Computed values

crystal & space group & system & theory & result \\
\hline
Ta₃MoSi₂ & Fmm2, no. 42 & (110) surface, 4.3 Å film & r2SCAN+SOC & calculated VBM–CBM gap 0.00 eV \\
Ca₂PdAu₃In₂ & P3m1, no. 156 & Ba_Ca (14-fold site), 1 in 8 & r2SCAN & lattice parameter a 4.714 Å; unit cell dimension c 9.303 Å; avg. dopant–NN distance (14 neighbors) 3.383 Å; atomic volume change ΔΩ/Ω_0 2.744 % \\